At the MACE-MPA-0 (machine-learned potential) level, Au10SnBi (C2) shows a Hill shear modulus of 9.63 GPa and a modulus of elasticity (Hill average) of 28.02 GPa.